Calculated properties

At the HISS level, Al substituting for Ge in a sheet of GeO (12.5% Al) (remark: doubtful) shows an electron affinity (EA) of 2.88 eV.

At the DFT (PBEsol) level, a neutral Cu-on-Si antisite defect in LaCu2GeSi (I4mm, #107) (25-atom cell) shows a near-Fermi-level density of states (DOS, window half-width ≈ 0.4 eV) of 0.353 states/eV per atom.

According to SOGGA, Hg4ZnS5 (I-4m2, #119) (remark: doubtful: it includes the strain energy of another functional's geometry) has a formation energy per atom of -0.27 eV atom⁻¹.

According to r2SCAN+SOC, the (10-10) facet of MgAu2Ga (P63/mmc, #194) (7.6 Å film) has a work function of 4.42 eV.

According to HSE06 hybrid DFT, a neutral vacant Pt site (4-fold site) in LaPt4Zn2Al (R-3m, #166) (32-atom cell, from the pure elements) (remark: doubtful: it includes the strain energy of another functional's geometry) has a ΔE_f of 1.22 eV.

At the r2SCAN meta-GGA level, the (100) facet of ScZrTi2P2 (I4mm, #107) (7.3 Å film) shows a surface energy σ of 1.99 J/m².

According to r2SCAN meta-GGA, a Mn substitutional on Fe in CuFeI4 (C2, #5) (1 in 6) has a calculated widest gap in the density of states around E_F of 0.683 eV and a calculated gap between the highest occupied and lowest unoccupied levels of 0.000 eV.

According to DFT (PBEsol), CrMn2Si (Fm-3m, #225) has a near-Fermi-level density of states (DOS, window half-width ≈ 0.2 eV) of 0.863 states/eV per atom and an average band velocity magnitude at E_F of 2.244 10⁵ m/s.

At the HSE06 hybrid DFT level, a neutral Al vacancy (site 4 of 4) in In2Al4AsSb5 (P1) (24-atom cell, from the pure elements) (remark: doubtful: it includes the strain energy of another functional's geometry) shows a ΔE_f of 3.13 eV.

At the DFT (PBEsol) level, AgBiOSe (P4/nmm) shows a lowest optical-branch frequency at the BZ center (negative for an imaginary mode) of 38.72 cm^-1.

At the DFT (PBEsol) level, BaPtAuBi2 (P21/m, #11) shows a Debye temperature from elastic wave velocities of 153.9 K.

According to BEEF-vdW, LaY5As5P (Cm, #8) (remark: doubtful: it includes the strain energy of another functional's geometry) has a formation energy per atom of -1.55 eV atom⁻¹.